Calculated properties

| formula | symmetry | theory | result |
|---|---|---|---|
| RbY5Se8 | C2/m | r²SCAN+rVV10 | calculated band gap 2.06 eV |
| Rh4CuAl3 | Pmmm | r2SCAN | mean Bader basin volume (Rh) 19.7 Å³; mean Bader basin volume (Cu) 10.6 Å³; mean Bader basin volume (Al) 5.0 Å³ |
| Bi4V2O11 | P1 | r²SCAN+rVV10 | bulk modulus 32 GPa |
| NpO2(IO3) | Pna2_1 | r2SCAN | energy above hull 2 meV/atom; cohesive energy 4.64 eV/atom; density 6.30 g/cm³; formation energy with spin-orbit coupling -1.813 eV/atom |
| Ag2MnSnTe4 | I-42m | r²SCAN+rVV10 | electrons per atom (filled shells, Sn 5p) 2.2; electrons per atom (filled shells, Te 5s) 1.8; band centre from the valence band top (filled shells, Te 5s) -11.36 eV; electrons per atom (filled shells, Te 5p) 4.6; band centre from the valence band top (filled shells, Te 5p) -2.71 eV |
| Y2CuAuO4 | P-6m2 | r2SCAN | electron density of states mass 1.4 m_e; effective density of conduction states at 300 K 4e+19 per cm³; distance to the next conduction band 0.47 eV; hole mass 3.5 m_e; hole density of states mass 7.5 m_e; effective density of valence states at 300 K 5.2e+20 per cm³ |
| AgRuO3 | Pmmm | r2SCAN | mean Bader charge (Ag) 0.82 e; mean Bader charge (Ru) 1.99 e; mean Bader charge (O) -0.93 e |
| YIr3Cu2 | P6/mmm | r2SCAN | mean Bader charge (Y) 1.91 e; mean Bader charge (Ir) -0.68 e; mean Bader charge (Cu) 0.07 e |